Calculated properties

compound; symmetry; system; functional; remark; result
a-GaZnO (Ga:Zn = 5:1); -; "O atom (bonded to 3 Ga; 3.46 Å from the defect) at interstitial H (charge -1; as H on metal; nearest metals Ga at 1.6 Å, Ga at 2.7 Å, Ga at 3.2 Å, Ga at 3.2 Å and Zn at 3.4 Å)"; DFT (r2SCAN); "such values missed their lab check; a learned potential made the glass; usually not the lowest form at this charge; includes a lasting rearrangement of the glass; the sign means little, as η is near 1"; "¹⁷O quadrupole coupling constant (C_Q) -3.93 MHz; η (EFG) 0.92"
reaction MoCp(CO)2(NO)* → MoCp(CO)2* + NO* on Mo(110) precovered with 6.8 O per nm²; -; surface cell area 1.75 nm²; harmonic transition-state theory on rev-vdW-DF2; "this method missed its lab check on clean surfaces' barriers; only an estimate, as no saddle converged; may be too fast, as any rise to the separated fragments isn't counted"; log10 γ (reaction probability per gas-phase collision with the surface, no blocking by the layer, 300 °C) 0.0
TaC (tantalum monocarbide); Fm3̄m; Fe-for-Ta substitution; DFT (r2SCAN); -; "Fe Bader charge 1.15 e; μ(Fe) 3.27 Bohr magnetons; trace of the relaxation volume tensor -1.6 Å³; shortest iron-carbon distance 2.24 Å"
oxygen-doped 2H-WSe₂ (P63/mmc) at a doping level of 6.7×10²⁰ atoms/cm³ (2.08% Se-site substitution); -; bulk layered material, ordered neutral dopants, lattice constants fixed at pristine r2SCAN+rVV10 values, SOC neglected; r2SCAN on r2SCAN+rVV10 geometries; the same calculation in HSE06 missed its lab check; computed doped-minus-undoped band gap difference using the host-like band edges 0.000 eV
bilayer of GaSe-type GaInSe2 (Se-In-Ga-Se from the bottom) on GaSe-type GaInSe2 (Se-Ga-In-Se from the bottom) in AbbA BccB stacking; -; anion positions in capital letters, lowest atomic plane first; r2SCAN+rVV10; not checked against measurements; "interlayer separation measured between the facing planes of atoms 3.196 Å; change in electrostatic potential from the bottom vacuum to the top vacuum -5.4 mV; ω_shear (rigid layers) 12.1 1/cm; interlayer breathing mode of rigid layers 23.3 1/cm; interlayer electrostatic potential difference (top minus bottom, averaged over each layer's atoms) -6.0 mV; bottom-to-top interlayer electron transfer Δn 0.31 ×10¹² cm⁻²"
O vacancy plus H close to the interface between amorphous Al₂O₃ and a MoS₂ monolayer; -; 1.5 Å into the a-Al₂O₃ from interface 1; r2SCAN+rVV10; "one site in one model; includes a wider rearrangement of the stack; a lower structure may be missing; not checked against measurements"; binding energy (positive if bound) relative to a free H atom, Fermi level at the CBM of monolayer MoS₂ 2.48 eV
the reaction CH3NC(CH3)O* + O* → CH3C(O)NCH2* + OH* on Co(0001); -; -; harmonic transition-state theory on r2SCAN+rVV10//rev-vdW-DF2; the same calculation in rev-vdW-DF2 missed its lab check on barriers; "log10 of the forward rate constant in site⁻¹ s⁻¹ at 200 °C and unit coverages 2.0; log10 of the forward rate constant in site⁻¹ s⁻¹ at 300 °C and unit coverages 3.9; log10 of the forward rate constant in site⁻¹ s⁻¹ at 400 °C and unit coverages 5.2; log10 of the reverse rate constant in s⁻¹ at 300 °C, per site at unit coverages 6.4"
uncovered (111) face of rhodium; -; Cl atom (bonded to 3 Rh of the surface) of the adsorbed product of the step WCl5 → WCl4* + Cl*, θ = 1.01 nm⁻²; PBEsol ΔSCF on r2SCAN+rVV10 geometries; "not checked against measurements; the product may have lower forms"; ΔBE(Cl 2p3/2) vs. Cl bonded to H in HCl(g) (adsorbate-free surface work function Φ added) -3.42 eV
zircon (ZrSiO₄); -; N interstitial defect; G₀W₀@r2SCAN + r2SCAN relaxation energies; "a lower state may be missing; an unsure finite-size correction; the carriers may be the host's own; a charge may not be stable; the host's gap may be too narrow; not converged with the cell's size; not checked against measurements"; (4+/3+) defect level above the top of the valence band 0.11 eV
As_Si–H complex near the interface of HfO₂/SiO₂ on Si₀.₇₅Ge₀.₂₅(001) strained to Si; -; 3.1 Å into the Si₀.₇₅Ge₀.₂₅ from interface 1, its upper (001) face against SiO₂; HISS; "one site in one model; one charge is only metastable; the passivant doesn't stay bonded at the defect; the same calculation in HSE06 missed its lab check"; thermodynamic charge-state transition energy (+1/0) from the valence band top of Si₀.₇₅Ge₀.₂₅ -0.03 eV
Ti dopant at the coincidence-site-lattice interface between Rh(111) and two stacked graphene sheets; -; 1 solute atom/0.81 nm², supercell matching 13:16 surface cells, rotation θ = 13.9°, ε(graphene) = -1.6%, -1.6%; rev-vdW-DF2; "the same calculation in r2SCAN missed its lab check; an idealized interface, with no sites tried inside the graphene"; Rice-Wang embrittlement energy per solute atom, signed negative for embrittlers and positive for cohesion enhancers, solute ending up on the Rh fracture surface 0.01 eV
adsorbed SiH₄ reacting with adsorbed Br to give adsorbed SiH₃ plus adsorbed HBr on the Si-terminated (110) surface of Mo₃Si precovered with 7.4 Br per nm²; -; surface cell area 1.35 nm²; optB88-vdW//rev-vdW-DF2; "not checked against measurements; the layer rearranges into a higher form than its reference, and a lower one may exist; an adsorbed state may be short-lived"; surface reaction energy ΔE, each adsorbate in its own cell 0.53 eV